Simulation summary

Compound & Space group & Functional & Softest optical mode frequency at q = 0 (negative if unstable) [cm⁻¹] \\
\hline
trigonal AlIn$_{5}$P$_{6}$ & P3m1, no. 156 & PET-MAD-S 1.6 (machine-learned potential) & 35.33 \\